- BiGePd [C2/m]: MACE-MPA-0 (machine-learned potential) cell volume per atom 23.0 Å³ per atom
- S4Se4U3Zr [Pm]: MACE-MPA-0 (machine-learned potential) cell volume per atom 20.8 Å³ per atom
- C2SbSiTi4(11-20) [P-6m2], 7.8 Å film: PBEsol surface energy 2.14 J/m^2
- CrN2W [Cm], vanadium-for-Cr substitution, 1 in 8: SOGGA density of states within about 0.4 eV of the Fermi energy 0.471 states/eV per atom, electron spin polarization in an energy window around E_F 1.22 %, cell spin magnetic moment 1.309 μB, largest local spin magnetic moment μ_spin 2.388 μB
- In3GaAl2As2P4 [Cm]: evGW0@r2SCAN calculated bandgap 2.10 eV
- Sr2PtNi3Ge4 [P-4m2], neutral Ge vacancy (site 2 of 3), 30-atom cell: r²SCAN mean radial shift ⟨Δr⟩ of the defect's first neighbours (negative if inward) 0.098 Å, maximum host-atom displacement 0.164 Å
- titanite-type CaGe2O5 [C2/c], Ga-for-Ge substitution (6-fold site), 1 in 8: PBEsol+D3 (remark: doubtful: it includes the strain energy of another functional's geometry) ΔE_sub 1.07 eV
- Mg2Y(001) [I4_1/amd], 6.9 Å film: PBEsol vacuum work function 2.93 eV
- As2BaNbNi [I-4m2]: HSE12s density of states within about 0.4 eV of the Fermi energy 0.515 states/eV per atom
- Hg2Zn3Se4Te [R3m], (010) surface, 6.3 Å film: HSE03 (remark: doubtful: it includes the strain energy of another functional's geometry) surface energy 0.24 J/m^2
- Nb4Ru5Co [C2/m], (010) surface, 8.4 Å film: HSE06 density of states within about 0.2 eV of the Fermi energy 0.675 states/eV per atom
- rutile vanadium dioxide: v2-sregTM density of states within about 0.4 eV of the Fermi energy 0.488 states/eV per atom, electron spin polarization in an energy window around E_F 96.15 %, largest local spin magnetic moment μ_spin 1.056 μB